[rev-vdW-DF2] B3N2As (R32): second-order elastic constant C13 = 7.48 GPa, second-order elastic constant C33 = 25.81 GPa, second-order elastic constant C44 = 1.24 GPa, ν_VRH = 0.237
[DFT-PBEsol] tetragonal Al2 As1 In1 P2 (I-4m2, no. 119): second-order elastic constant C13 = 57.68 GPa, second-order elastic constant C33 = 108.2 GPa, second-order elastic constant C44 = 50.51 GPa, ν_VRH = 0.280, hardness (Vickers, empirical estimate) = 5.846 GPa, longitudinal wave velocity of the polycrystalline aggregate = 5.845 km/s